NaBiCl4 (sodium tetrachlorobismuthate) (I41/a) by hybrid DFT (HSE06) → computed band gap Eg 4.5 eV
AlCaPO (P4/nmm) by DFT (r2SCAN) → computed band gap Eg 0.0 eV